First-principles data

A C atom (bonded to 3 H and N; one of 4 alike) of intact adsorbed W(NtBu)2(NMe2)2 on a-Al$_2$O$_3$ with OH coverage of 7.2 nm⁻² (adsorption density 0.45 nm⁻²) was studied in r²SCAN+rVV10 (remark: one small patch, and a learned potential made the glass; the surface is metastable, as it has a lower form; at best metastable, as a reacted form is lower), where its min. C-H bond distance equals 1.09 angstrom, its longest C–H bond equals 1.10 angstrom, its r(C-N) equals 1.46 angstrom and its Δz above the uppermost heavy atom of the adsorbate-free surface equals 0.3 angstrom.
Within r²SCAN+rVV10, a surface C atom (bonded to 2 H and Si, and to Ru of the adsorbate; 0.1 Å above the adsorbate-free surface's top heavy atom) beside reacted RuO4 (split into HORu (with H from the slab, on C) and 3 × O (on Si)) on (111)-oriented silicon with its outermost atoms capped 1:1 by CH$_3$ (adsorption density 0.87 nm⁻²) (remark: other products may be lower) is found to have a min. C-H bond distance of 1.09 angstrom, a longest C–H bond of 1.10 angstrom, a r(C-Si) of 1.86 angstrom and a C(surface)-Ru(adsorbate) bond distance of 2.03 angstrom.
Within r²SCAN+rVV10, a C atom (in C6H16N2Ti; bonded to 3 H and N; 2.2 Å above the adsorbate-free surface's top heavy atom) of the adsorbed product of the step O-H* + O-Ti(NEtMe)3* → (O)2Ti(NEtMe)2* + HNEtMe (earlier: Ti(NEtMe)4 binds at O-H and loses NEtMe as HNEtMe) on hydroxyl-covered anatase TiO$_2$(001) with a terminal OH density of 4.7 × 10¹⁴ cm⁻² (adsorption density 0.78 nm⁻²) (remark: the real surface's full reconstruction is left out; the product may have lower forms) is found to have a min. C-H bond distance of 1.09 angstrom, a longest C–H bond of 1.10 angstrom and a r(C-N) of 1.45 angstrom.
Within r²SCAN+rVV10, a C atom (in C8H24N4Ta; bonded to 3 H and N; one of 8 alike) of reacted Ta(NMe2)5 (split into C8H24N4Ta (on Ni and Si) and C2H6N (on Ni and Si)) on clean NiSi(010) (Pnma setting, b the shortest axis) (adsorption density 0.44 nm⁻²) (remark: the thin slab distorts; the surface is metastable, as it has a lower form; other products may be lower) is found to have a min. C-H bond distance of 1.09 angstrom, a longest C–H bond of 1.10 angstrom, a r(C-N) of 1.46 angstrom and a Δz above the uppermost heavy atom of the adsorbate-free surface of 5.4 angstrom.
A C atom (in C4H13N2Si; bonded to 3 H and N; one of 4 alike) of the adsorbed product of the step O-H* + SiH(NMe2)3 → O-SiH(NMe2)2* + HNMe2 on hydroxylated m-HfO$_2$(-111) surface with terminal OH, bridging OH and H$_2$O coverages of 2.3, 2.3 and 2.3 nm⁻² (adsorption density 0.76 nm⁻²) was studied in r²SCAN+rVV10 (remark: the product may have lower forms), where its min. C-H bond distance equals 1.09 angstrom, its longest C–H bond equals 1.10 angstrom, its r(C-N) equals 1.48 angstrom and its Δz above the uppermost heavy atom of the adsorbate-free surface equals 1.2 angstrom.
Within r²SCAN+rVV10, a C atom (in C5H14NOSn; bonded to 3 H and C; one of 2 alike) of the adsorbed product of the step O-Sn(iPr)(NMe2)2* + H2O → O-Sn(iPr)(NMe2)(OH)* + HNMe2 (earlier: Sn(iPr)(NMe2)3 binds at O-H and loses NMe2 as HNMe2) on a-InGaZnO$_4$ with OH coverage of 6.9 nm⁻² (adsorption density 0.86 nm⁻²) (remark: one small patch, and a learned potential made the glass; the surface is metastable, as it has a lower form; the product may have lower forms) is found to have a min. C-H bond distance of 1.09 angstrom, a longest C–H bond of 1.10 angstrom, an interatomic distance between bonded C atoms of 1.52 angstrom and a Δz above the uppermost heavy atom of the adsorbate-free surface of 2.6 angstrom.
A C atom (in C2H7InNO; bonded to 3 H and N; one of 2 alike) of the adsorbed product of the step O-In(NMe2)2* + H2O → O-In(NMe2)(OH)* + HNMe2 (earlier: In(NMe2)3 monomer binds at O-H and loses NMe2 as HNMe2) on hydroxylated wz-ZnO(0001) (5.6 μ-OH nm⁻²) (adsorption density 0.92 nm⁻²) was studied in r²SCAN+rVV10 (remark: the slab has an unscreened polarization field; the product may have lower forms), where its min. C-H bond distance equals 1.09 angstrom, its longest C–H bond equals 1.10 angstrom, its r(C-N) equals 1.47 angstrom and its Δz above the uppermost heavy atom of the adsorbate-free surface equals 1.4 angstrom.
A C atom (bonded to 3 H and N; one of 2 alike) of intact adsorbed 1,3-dimethylimidazol-2-ylidene on bare Co(0001) (coverage 1.19 per nm²) was studied in r²SCAN+rVV10, where its min. C-H bond distance equals 1.09 angstrom, its longest C–H bond equals 1.10 angstrom, its r(C-N) equals 1.44 angstrom and its Δz above the uppermost heavy atom of the adsorbate-free surface equals 2.8 angstrom.